First-principles data

Calculations on bromellite (BeO) (temperature: 300) with Boltzmann equation in r2SCAN yield an avg. lattice thermal conductivity (LTC) at 300 K with the r2SCAN meta-GGA of 380.0 W/(m K), a lowest directional κ<sub>L</sub> at 300 K (r2SCAN, phonon BTE) of 373.05 W/(m K), a highest-to-lowest directional ratio of lattice thermal conductivity κ<sub>l</sub> at 300 K obtained by solving the BTE with r2SCAN force constants of 1.03, a ⟨Γ/ω⟩ (phonon BTE, r2SCAN, 300 K) of 0.18 % and a wave-like tunneling fraction of the lattice thermal conductivity at 300 K from the Boltzmann transport equation with r2SCAN of 0.03 %. In the lab, it shows a thermal conductivity of 250 W/(m K) (wurtzite, ceramic).